Computed values

O_i near the a-La2O3/a-SiO2 interface, distance to interface 1 = 1.8 Å, in a-La2O3, CN(La) = 4 at q = +2, CN(La) = 4 at q = -2 / HSE06 (remark: one site in one model; a metastable level; the defect moves or rebonds away from this site; not converged with the cell's size; this method missed its lab check) / +1/0 trap level above the valence band edge of amorphous La2O3 0.83 eV / EC − Et (+1/0, a-La2O3) 3.90 eV / +1/0 trap level above the valence band edge of amorphous SiO2 2.91 eV / EC − Et (+1/0, a-SiO2) 4.56 eV